Calculated properties

compound	space group	system	theory	remark	result
amorphous indium gallium zinc oxide with an atomic ratio of In:Ga:Zn = 1:3:6	-	Zn atom (bonded to 4 O; 3.61 Å from the defect) at an O vacancy (charge 0; the missing O was bonded to 1 Ga and 2 Zn; nearest metals Zn at 1.3 Å, Ga at 1.6 Å, Ga at 2.8 Å, Zn at 2.9 Å and Zn at 3.4 Å)	LAK on r2SCAN geometries	such values missed their lab check; a learned potential made the glass	C_Q(⁶⁷Zn) -13.7 MHz
hcp-Ru STGB (10-12)[1-210] with Ge solute	-	Ru substitutional site, 2.9 Å off the boundary plane, 1 solute/0.69 nm²	r²SCAN	this method missed its lab check	ΔE_seg (bulk Ru substitutional reference, negative = exothermic segregation) -0.30 eV
cubic TiN (titanium nitride)	Fm-3m	cleavage along a (100) plane decorated with O interstitials, O sheet, 2.79 per nm² or 1 per 4 primitive cells of the plane, charge-balanced cell, separation between atomic planes 2.12 Å apart, outermost atoms Ti and N on either side	r²SCAN	-	rigid-body separation energy E_sep at a crack opening of 2.2 Å 2.344 J/m^2; ideal work of separation (rigid, fully separated) 2.619 J/m^2
AlN, layered hexagonal, buckling suppressed by constraint, Fe dopant on 4.17% of cation sites	-	fully relaxed Al₄₆Fe₂N₄₈ supercell, one special quasi-random structure	HSE06 on r2SCAN+rVV10 geometries	not checked against measurements	VBM position with the wurtzite VBM as zero, anion-aligned 0.93 eV; ΔE_c relative to wurtzite (anion-aligned) -0.17 eV
MgO (magnesium oxide)	-	N-Ga pair (NO–GaMg), charge -1, spin 1/2, about C4v symmetry, nucleus: Mg with 6 O at 2.02 to 2.11 Å, 4.24 Å from the atom with the most spin, mean of 4 alike	PBEsol on HSE06 geometries	this charge is never the stable one; the isotropic part lacks core polarization	isotropic hyperfine constant a(²⁵Mg) -8.49 MHz; anisotropic ²⁵Mg hyperfine coupling constant b (A∥ = a + 2b) -0.21 MHz
diffusion of the pair of substitutional Cl and a vacancy on Co sites along the coincidence interface of Si-terminated CoSi2(111) with Si-terminated 3C-SiC(111)	-	9:13 coincidence cell, rotation angle 13.9°, SiC strained by 1.5% and 1.5%	r²SCAN	this method missed its lab check; an idealized interface; a path might leave an antisite behind; a lower path may exist	E_m along [-101] 3.01 eV; E_m along [1-21] 3.01 eV; minimum migration barrier over directions, relative to the bulk value 0.29 eV; migration barrier in the easiest direction minus the bulk's, plus the segregation energy -2.32 eV
gaseous GeCl(NMe2)2	-	name: chlorobis(dimethylamido)germanium	binary-encounter-Bethe (BEB) theory on Hartree-Fock orbitals with an ωB97M-V threshold	this method missed its lab check; its ionization threshold is unsure	maximum total electron-impact ionization cross section 21.4 Å²
gaseous Zr(NHtBu)(OMe)3	-	name: (tert-butylamido)trimethoxozirconium	r2SCAN-D4//ωB97X-D3(BJ)	not checked against measurements	VIE 7.61 eV; adiabatic ionization energy 7.14 eV